Calculated properties

silicon vacancy near the interface of SiO₂ with the (001) surface of relaxed Si₀.₇₅Ge₀.₂₅, d_int = 7.9 Å in Si₀.₇₅Ge₀.₂₅ (interface #1), 1NN shell: 1 Ge, 3 Si | HSE06 hybrid DFT (remark: one site in one model; the defect moves or rebonds away from this site; this method missed its lab check; includes rebonding) | Franck–Condon (vertical) charge transition level, -1 → -2, above the Si₀.₇₅Ge₀.₂₅ valence band edge: 1.03 eV | relaxation energy after the vertical transition from charge -1 to -2: 0.31 eV | Franck–Condon (vertical) charge transition level, -2 → -1, above the Si₀.₇₅Ge₀.₂₅ valence band edge: 0.50 eV | relaxation energy after the vertical transition from charge -2 to -1: 0.21 eV | mass-weighted displacement ΔQ between charge states -1 and -2: 3.9 amu^½ Å